DFT results

Calculations on Cu_Zn–V_Zn in zincite (ZnO) (charge -1, spin 1, about Cs symmetry, nucleus: Zn with 4 O at 1.96 to 2.01 Å, 3.28 Å from the atom with the most spin, mean of 2 alike) with r2SCAN on HSE06 geometries (remark: the isotropic part lacks core polarization) yield an isotropic ⁶⁷Zn hyperfine coupling a of -2.85 MHz and an axial ⁶⁷Zn hyperfine coupling b (A∥ = a + 2b) of -0.35 MHz.